formula  functional  remark  result
cleavage of chlorine from surface-bound SiHCl₂, with SiHCl and Cl both staying adsorbed, on tetragonal MoSi₂(112) terminated by silicon  harmonic transition-state theory on RPBE//rev-vdW-DF2  no saddle, as the path falls straight to the products  log10(kf/s⁻¹) at 200 °C 8.4; log10(kf/s⁻¹) at 300 °C 9.1; log10(kf/s⁻¹) at 400 °C 9.6; log10 of the reverse rate constant in s⁻¹ at 300 °C, per site at unit coverages 6.9
the reaction cyclo[C(CH2CH3)CH2CH2CH2CH2CH]* → cyclo[C(CH2CH3)CH2CH2CH2CHCH]* + H* on Mo(110)  harmonic transition-state theory on rev-vdW-DF2  this method missed its lab check on barriers  log10(kf/s⁻¹) at 200 °C 12.2; log10(kf/s⁻¹) at 300 °C 12.4; log10(kf/s⁻¹) at 400 °C 12.5; log10 of the reverse rate constant in s⁻¹ at 300 °C, per site at unit coverages 6.6; log10 of the reactive sticking coefficient at 300 °C 0.0